DFT results

perovskite CaTiO3 with 4 Na for Ca and 4 Nb for Ti in 8 formula units, one quasi-random cell, stress-free, space group P1, pseudocubic axes a ≤ b ≤ c by LDA (remark: not checked against measurements; the perovskite cell's tilts and polarity may come from its cation order) -> average cation–anion–cation bond angle between linked octahedra 153.6 °, largest deviation of α, β or γ from 90° 1.2 °